[HSE06] zincblende zinc sulfide, selenium dopant on a sulfur site, μi = μi(pure element) for every species (remark: not checked against measurements): formation energy with Fermi level in mid gap = 0.33 eV, most stable charge with Fermi level in mid gap = 0.00 e, formation energy with Fermi level at valence band top (charge 0) = 0.33 eV
[r²SCAN+rVV10 with HSE06 band edges] antimonselite (antimony selenide), zinc in an interstitial position, μi = μi(pure element) for every species (remark: a lower state may be missing; not checked against measurements): formation energy with Fermi level in mid gap = -0.33 eV, most stable charge with Fermi level in mid gap = 2 e
[HSE06] CdTe (cadmium telluride), yttrium dopant on a cadmium site, μi = μi(pure element) for every species (remark: a hybrid suits this metal reservoir poorly; not checked against measurements): formation energy with Fermi level in mid gap = -1.79 eV, most stable charge with Fermi level in mid gap = 1 e, formation energy with Fermi level at valence band top (charge +1) = -2.58 eV
[r²SCAN with HSE06 band edges] ordered Hf0.5Zr0.5O2 (Cmmm, No. 65), beryllium dopant on a zirconium site, μi = μi(pure element) for every species (remark: not checked against measurements): formation energy with Fermi level in mid gap = 5.75 eV, most stable charge with Fermi level in mid gap = -2 e
[rev-vdW-DF2 with HSE06 band edges] fluorite calcium fluoride, potassium dopant on a calcium site, μi = μi(pure element) for every species (remark: not checked against measurements): formation energy with Fermi level in mid gap = 4.15 eV, most stable charge with Fermi level in mid gap = -1 e
[HSE06] rhombohedral yttrium oxyfluoride (R-3m, No. 166), nickel in an interstitial position, μi = μi(pure element) for every species (remark: a lower state may be missing; a hybrid suits this metal reservoir poorly; not checked against measurements): formation energy with Fermi level in mid gap = 2.67 eV, most stable charge with Fermi level in mid gap = 1 e, formation energy with Fermi level at valence band top (charge +4) = -4.14 eV, formation energy with Fermi level at valence band top (charge +3) = -3.96 eV, formation energy with Fermi level at valence band top (charge +2) = -3.34 eV, formation energy with Fermi level at valence band top (charge +1) = -0.65 eV
[r²SCAN+rVV10 with HSE06 band edges] ordered Mg0.5Zn0.5Se (P-4m2, No. 115), sodium dopant on a magnesium site, ordered alloy, chemical potentials referenced to the elemental phases (remark: not checked against measurements): formation energy with Fermi level in mid gap = 1.54 eV, most stable charge with Fermi level in mid gap = -1 e
[rev-vdW-DF2 with HSE06 band edges] luzonite Ga3AlAs4 (P-43m), I on As's site, an ordered alloy, with the pure elements as reservoirs (remark: not checked against measurements): formation energy with Fermi level in mid gap = 1.84 eV, most stable charge with Fermi level in mid gap = 2 e
[r²SCAN with HSE06 band edges] Si2CN4 (Aea2), Ga on C's site, with the pure elements as reservoirs (remark: not converged with the cell's size; not checked against measurements): formation energy with Fermi level in mid gap = 2.60 eV, most stable charge with Fermi level in mid gap = -1 e
[HSE06] zincblende cadmium sulfide, bismuth dopant on a sulfur site, μi = μi(pure element) for every species (remark: not checked against measurements): formation energy with Fermi level in mid gap = 3.33 eV, most stable charge with Fermi level in mid gap = 0.00 e, formation energy with Fermi level at valence band top (charge +3) = 1.44 eV, formation energy with Fermi level at valence band top (charge +1) = 2.37 eV, formation energy with Fermi level at valence band top (charge 0) = 3.33 eV, formation energy with Fermi level at valence band top (charge -1) = 4.85 eV
[r²SCAN with HSE06 band edges] ordered Mg0.25Zn0.75Se (P-43m, No. 215), gallium dopant on a magnesium site, ordered alloy, chemical potentials referenced to the elemental phases (remark: not checked against measurements): formation energy with Fermi level in mid gap = 1.38 eV, most stable charge with Fermi level in mid gap = 1 e
[HSE06] 2H-molybdenum diselenide (P6_3/mmc, No. 194), rhodium dopant on a molybdenum site, μi = μi(pure element) for every species (remark: a hybrid suits this metal reservoir poorly; not checked against measurements): formation energy with Fermi level in mid gap = 2.73 eV, most stable charge with Fermi level in mid gap = 0.00 e, formation energy with Fermi level at valence band top (charge +1) = 2.32 eV, formation energy with Fermi level at valence band top (charge 0) = 2.73 eV, formation energy with Fermi level at valence band top (charge -1) = 3.69 eV
[HSE06] ordered In0.25Al0.75As (P-43m, No. 215), phosphorus dopant on an arsenic site, ordered alloy, chemical potentials referenced to the elemental phases (remark: not checked against measurements): formation energy with Fermi level in mid gap = -0.13 eV, most stable charge with Fermi level in mid gap = 0.00 e, formation energy with Fermi level at valence band top (charge 0) = -0.13 eV
[HSE06] ferroelectric lithium niobate, silicon dopant on an oxygen site, μi = μi(pure element) for every species (remark: an unsure finite-size correction; not checked against measurements): formation energy with Fermi level in mid gap = -2.29 eV
[HSE06] Al4Sb3As (P-43m), Er on Al's site, an ordered alloy, with the pure elements as reservoirs (remark: the guest's 4f shell is frozen; not checked against measurements): formation energy with Fermi level in mid gap = -0.23 eV, most stable charge with Fermi level in mid gap = 0.00 e, formation energy with Fermi level at valence band top (charge 0) = -0.23 eV